DFT results

We ran r2SCAN+D3(BJ) on substitutional In on the Mg site in wurtzite-derived MgGeN2 (1 in 8) (remark: doubtful: it includes the strain energy of another functional's geometry) and found that its substitution energy is 4.1 eV.